DFT results

Calculations on the transition state of the gas-phase abstraction Rh(C2H4)2(acac) + Cl → Rh(CH3C(O)CHC(CH2)O)(C2H4)2 + HCl (doublet path; acac: acetylacetonate) with ωB97X-D3(BJ) yield a C-H distance (breaking bond) of 1.31 angstrom, a Mayer bond index of the breaking C···H bond of 0.50, a length of the developing chlorine–hydrogen bond of 1.52 angstrom and a MBO(Cl···H) for the bond being formed of 0.53.